Simulation summary

| crystal | symmetry | case | experiment | method | remark | vacuum work function [eV] |
|---|---|---|---|---|---|---|
| NiO (nickel monoxide) | Fm-3m | (001) surface plane, slab thickness = 10.2 Å | NiO (Fm-3m): work function 6.3 eV (photoemission spectroscopy) | GGA-PBEsol | doubtful | 4.73 |
| AgPAsI | Pmm2 | (110) surface, 8.2 Å film | - | LDA | doubtful | 5.41 |